Computed values

According to LDA against the same structure, barium hydroxide (C2) (compare: structure) has a total energy in the local density approximation minus that of the lower structure in the attempt's report of 31 meV/atom.